DFT results

When Mg1 Zn1 Zr1 (space group P4/nmm) (biaxial ε∥ = +1.2%, (001) plane) is calculated with HSE06, the computed bandgap energy is 0.00 eV. When Li3PS3 (space group R3m) is calculated with DD-r2SCANH, the computed bandgap energy is 3.96 eV. We ran GGA-PBEsol on Al2 In1 N3 (space group I-4m2) (-3% strain applied along the [110] axis) and found that its computed bandgap energy is 1.65 eV. We ran r²SCAN on Cd2 Mg1 Se1 Te2 (space group Cm) and found that its computed bandgap energy is 1.54 eV. We ran DSH+SOC on In1 Lu1 Se2 (space group R3m) and found that its computed bandgap energy is 1.14 eV. We ran LDA on cubic CdS (space group F-43m) (-2% strain applied along the [110] axis) and found that its computed bandgap energy is 0.75 eV. Experiment gives unstrained CdS (sphalerite, F-43m) a band gap of 2.42 eV (298 K). When ordered Mg0.25Cd0.25Zn0.5Te0.25Se0.75 (space group Cm) is calculated with HSE06, the computed bandgap energy is 2.16 eV. We ran HSE06 on Al1 Cs2 Sc1 Te4 (space group C2) and found that its computed bandgap energy is 2.82 eV. When Ag1 S2 Sb1 (space group Pnma) is calculated with HSE06+D3(BJ), the computed bandgap energy is 2.12 eV. In experiments on Ag1 S2 Sb1 (phase not stated), the band gap is 1.73 eV. We ran LAK on In2 Te5 (space group I4/m) and found that its computed bandgap energy is 1.50 eV. We ran HSE12s+SOC on Au2 Ge1 Se3 (space group Imm2) and found that its computed bandgap energy is 0.00 eV. We ran GGA-PBEsol on ordered LiGa0.5Al0.5O2 (space group I-4) and found that its computed bandgap energy is 4.10 eV.